| formula | system | theory | remark | ΔE_r averaged over coverage from 0 to this value [eV] |
|---|---|---|---|---|
| initially bare rutile SnO2(110), after replacing 0.8 O per nm² by 2 F each | reaction O(surface) + F2(g) → 2 F(surface) + 1/2 O2(g), 1.29 nm² cell | HSE06//r2SCAN+rVV10 | not checked against measurements; sensitive to the slab's thickness | -5.10 |
| hydroxylated monoclinic ZrO2(001), with 7.5 bridging OH per nm², after replacing 3.7 OH per nm² by F | reaction OH(surface) + 1/2 F2(g) → F(surface) + 1/2 O2(g) + 1/2 H2(g), 1.07 nm² cell | r2SCAN+rVV10 | not checked against measurements | -0.81 |